Computed values

DFT-r2SCAN run on Ag5Sn (R32) finished: formation energy = 0.0 eV/atom
DFT-HSE06 run on SnCu₃ (#139) (remark: without LO-TO splitting) finished: highest zone-center phonon frequency = 194 cm-1
DFT-PBEsol run on Rb2ZrClBr5 (I4mm) finished: volume = 33 Å³/atom
N12 run on BiCu₂In (#59) finished: volume = 20 Å³/atom
MACE-MPA-0 (machine-learned potential) run on TaRh2Cu (Pmmm) finished: bulk modulus = 219 GPa
BEEF-vdW run on ZrSrAs₂O₈ (#12) finished: calculated band gap = 3.3 eV
DFT (LDA) run on NaRb₅O₂Te (#123) finished: formation energy = -1.2 eV/atom
PET-OMat-S (machine-learned potential) run on CaBa₄Te₅ (#139), +2.4% biaxial strain in the (110) plane, other dimensions held finished: energy relative to the unstrained cell = 10.70 meV/atom, mean in-plane stress, positive in tension = 1.568 GPa
DFT-PBEsol run on SnAs (P63/mmc) (remark: doubtful: two programs disagree under PBEsol) finished: volume = 28 Å³/atom
DFT-HSE06 run on SrSc2O4 (Pnma) finished: calculated band gap = 5.2 eV
DFT (LDA) run on IrCoGe₂ (#31), +1% uniaxial strain along [010] finished: density of states within about 0.2 eV of the Fermi level = 0.745 states/eV per atom
DFT-HSE06 run on Os2B3 (P63/mmc) finished: formation energy = -0.3 eV/atom